DFT results

Compound  Space group  System  Method  Remark  Result
Ti2Rh  I4/mmm  -1.2% biaxial strain in the (001) plane  r2SCAN  doubtful: the average over energy may be far from the value at the Fermi level itself, and can even change the other way  D(E) averaged from about 0.2 eV below to about 0.2 eV above EF 0.417 states/eV per atom
TiW2CN2  Cm  -  PBEsol+DMFT  -  highest long-lived on-site d-electron moment in the paramagnetic (PM) phase 0.000 Bohr magnetons; largest instantaneous d-shell moment m_inst 1.451 Bohr magnetons; ratio of the quasiparticle effective mass to the band mass 1.051
CsTiO6I  P312  -  MACE-MPA-0 (machine-learned potential)  -  E_form -1.71 eV per atom
RbHI2  I4/mcm  -  SevenNet-0 (machine-learned potential)  -  lowest zone-center optical phonon frequency (negative if imaginary) -872.5 cm-1